DFT results

According to HSE06 (partly with r²SCAN force constants) + T-matrix and Boltzmann transport, indium replacing carbon in 4H-carborundum (hexagonal C position in the 4H lattice, charge q = +1, 2 unpaired e⁻, free-carrier scattering omitted, defects at 1E20/cm3, directional avg.) (remark: the same calculation in r2SCAN missed its lab check on dopants that give free carriers; the defect's scattering is probably a little low; leaves out scattering by the defect's spin or reorientation; from a small supercell, whose images affect the defect strongly) has a reduction in lattice thermal conductivity at 300 K of 73 % and an added lattice thermal resistivity Δ(1/κ_L) at 300 K of 5.8 m K/kW.